We ran r2SCAN on Ta4MoMn [No. 123] and found that its CIELAB lightness is 81, its CIELAB a* is 0.00, its b* (CIELAB color) is 1 and its CIELAB chroma C* is 1.
We ran r2SCAN on CaMo13P9 [P-6m2] and found that its CIELAB lightness is 78, its CIELAB a* is -1, its b* (CIELAB color) is 3 and its CIELAB chroma C* is 3.
When Y5MgGa4 [No. 123] is calculated with r2SCAN, the CIELAB lightness is 83, the CIELAB a* is 0.00, the b* (CIELAB color) is -1 and the CIELAB chroma C* is 1.
When Pt4GaAl [No. 63] is calculated with r2SCAN, the CIELAB lightness is 80, the CIELAB a* is 0.00, the b* (CIELAB color) is 0.00 and the CIELAB chroma C* is 1.
When Y5AsP4 [Immm] is calculated with r2SCAN, the CIELAB lightness is 66, the CIELAB a* is 2, the b* (CIELAB color) is 1 and the CIELAB chroma C* is 2.
When Ag2ZnAl3 [No. 194] is calculated with r2SCAN, the CIELAB lightness is 92, the CIELAB a* is -1, the b* (CIELAB color) is 1 and the CIELAB chroma C* is 1.
We ran r2SCAN on HfZr3Ge2C2 [P3m1] and found that its CIELAB lightness is 77, its CIELAB a* is 0.00, its b* (CIELAB color) is 1 and its CIELAB chroma C* is 1.
We ran r2SCAN on PdPt6Ag [No. 38] and found that its CIELAB lightness is 86, its CIELAB a* is 2, its b* (CIELAB color) is 4 and its CIELAB chroma C* is 4.